| formula | space group | case | functional | remark | substitution energy [eV] |
|---|---|---|---|---|---|
| PtCu3 | Pm-3m | As substituting for Cu, 1 in 24 | DFT-PBEsol | - | -0.40 |
| ZrWMo$_{2}$S$_{8}$ | P3m1 | In dopant on a Mo site (site 2 of 2), on 1 of 8 sublattice sites | DFT-HSE06 | doubtful: it includes the strain energy of another functional's geometry | 5.31 |
| hexagonal PtSn | - | Na dopant on a Sn site, on 1 of 16 sublattice sites | DFT-r2SCAN | - | 0.76 |
| CaCdC$_{2}$O$_{6}$ | R$\bar{3}$ | Ag dopant on a Ca site, on 1 of 4 sublattice sites | MACE-MPA-0 (machine-learned potential) | - | 7.14 |
| Y3NbRu4 | P4/mmm | Ir substituting for Ru (8-fold site), 1 in 16 | DFT-r2SCAN | - | -1.24 |
| TiNbMo$_{6}$ | P4/mmm | Mn dopant on a Mo site (site 2 of 3), on 1 of 24 sublattice sites | DFT-HSE06 | - | 2.62 |
| FeSn$_{2}$ | Fmmm | Y dopant on a Sn site (site 1 of 2), on 1 of 24 sublattice sites | DFT-r2SCAN | - | -1.21 |
| Ru$_{2}$NiB$_{2}$ | P4/mbm | Co dopant on a Ru site, on 1 of 16 sublattice sites | DFT-PBEsol | - | 0.12 |
| BaPtZnIn | R3m | Fe dopant on a Pt site, on 1 of 8 sublattice sites | DFT-r2SCAN | - | 2.64 |
| MoSTe | P3m1 | P dopant on a S site (site 1 of 3), on 1 of 12 sublattice sites | HSE06+D3(BJ) | - | 1.38 |
| Ba$_{3}$AlO$_{5}$ | I4/mcm | Rb dopant on a Ba site (10-fold site), on 1 of 24 sublattice sites | GAM | doubtful: it includes the strain energy of another functional's geometry | 3.64 |
| B1 CdSe | - | S dopant on a Se site, on 1 of 27 sublattice sites | PBEsol+D3(BJ) | doubtful: it includes the strain energy of another functional's geometry | -0.39 |
| C15 HfCo2 | Fd-3m | Pt substituting for Co, 1 in 16 | DFT-PBEsol | - | -0.81 |
| VW$_{2}$GeSi$_{5}$ | I4mm | Mo dopant on a vanadium site, on 1 of 4 sublattice sites | PET-OMat-S (machine-learned potential) | - | -0.17 |
| HfZr7N8 | C2/m | Se substituting for N (site 4 of 4), 1 in 24 | DFT-HSE06 | - | 4.03 |
| La2RhPt3Si4 | C222 | Sr substituting for La, 1 in 6 | DFT-r2SCAN | - | 1.02 |
| LaPdAl11 | C2/m | Cu substituting for Pd, 1 in 4 | DFT-r2SCAN | - | 1.60 |
| ordered Sn$_{0.3}$Ge$_{0.1}$Si$_{0.6}$ | Cm | Bi dopant on a Si site (site 3 of 6), on 1 of 18 sublattice sites | MACE-MPA-0 (machine-learned potential) | - | 0.50 |
| Ruddlesden-Popper Sr$_{3}$Fe$_{2}$O$_{7}$ | - | C dopant on an O site (site 1 of 3), on 1 of 28 sublattice sites | r²SCAN+rVV10 | doubtful: it includes the strain energy of another functional's geometry | 6.50 |
| ordered Mg$_{0.5}$Hg$_{0.5}$Se | I$\bar{4}$2d | Ag dopant on a Mg site, on 1 of 10 sublattice sites | r²SCAN+D3(BJ) | - | 3.55 |
| ordered Sn$_{0.5}$GeSi$_{1.5}$N$_{4}$ | R$\bar{3}$m | As dopant on a N site (next to 1 Ge and 3 Si), on 1 of 16 sublattice sites | BLYP+D3(BJ) | doubtful: it includes the strain energy of another functional's geometry | 4.24 |
| Nb$_{4}$Mo$_{5}$ | P$\bar{3}$m1 | W dopant on a Nb site (next to 8 Mo and 6 Nb), on 1 of 16 sublattice sites | DFT-HSE06 | - | 0.20 |
| Zr$_{7}$C$_{3}$N$_{4}$ | Cm | B dopant on a C site (site 2 of 3), on 1 of 9 sublattice sites | DFT-HSE06 | - | 1.06 |
| Pt | Fm-3m | Ir substituting for Pt, 1 in 27 | DFT-HSE06 | doubtful: it includes the strain energy of another functional's geometry | 0.35 |